Formula  Space group  System  Method  Remark  Smallest-magnitude principal value of the ⁷Li hyperfine tensor [MHz]  Intermediate-magnitude principal component of the ⁷Li HFC tensor [MHz]  Largest-magnitude principal value of the ⁷Li hyperfine tensor [MHz]
MgO  Fm-3m  Ga on Mg's site next to Li on Mg's site, charge -1, spin 1/2, about C2v symmetry, nucleus: Li with 6 O at 2.10 to 2.21 Å, part of the defect, 2.9 Å from the atom with the most spin  hybrid DFT (HSE06)  this charge is never the stable one  0.07  0.56  1.93